DFT results

Within r2SCAN+rVV10, adsorbed C$_2$H$_6$ on a bare α-Al$_2$O$_3$ (0001) surface (adsorbed as the whole molecule, 0.73 per square nanometre) is found to have a shortest C_ads–Al_surf bond distance of 2.44 Å, a largest change in C-H bond length on adsorption of 0.017 Å and a largest adsorption-induced change in C-C bond length of 0.000 Å.

the CH$_3$CN adsorbate on the Al/Ni-terminated NiAl(110) facet was studied in rev-vdW-DF2, where its smallest bond length between C of the adsorbate and Al of the surface equals 2.10 Å, its smallest bond length between C of the adsorbate and Ni of the surface equals 2.17 Å, its smallest bond length between N of the adsorbate and Al of the surface equals 1.83 Å, its smallest bond length between N of the adsorbate and Ni of the surface equals 2.01 Å, its r(C–H) within the adsorbate equals 1.10 Å and its intra-adsorbate C–C bond length equals 1.51 Å.

Within rev-vdW-DF2, a CH$_3$CH$_2$CH$_2$ adsorbate on γ-phase TiAl(110) with Al termination is found to have a smallest bond length between C of the adsorbate and Al of the surface of 2.01 Å and an intra-adsorbate C–C bond length of 1.53 Å.

Within rev-vdW-DF2, CCC on Al-terminated Al$_3$Ta(110) is found to have a smallest bond length between C of the adsorbate and Al of the surface of 1.98 Å, a smallest bond length between C of the adsorbate and Ta of the surface of 2.39 Å and an intra-adsorbate C–C bond length of 1.32 Å.